Simulation summary

[PET-OMat-S (machine-learned potential)] Cr2Co3Ir3 (Fmmm): volume = 12.4 Å³ per atom
[rev-vdW-DF2] HfSSe (P2) (remark: doubtful: it relaxed to a cell whose proportions differ from the given one's by over 8%): volume = 29.0 Å³ per atom
[r2SCAN meta-GGA] Nb10Cr (C2/m): volume = 17.4 Å³ per atom
[r2SCAN meta-GGA] Ba2IrO4 (I4/mmm): volume = 15.3 Å³ per atom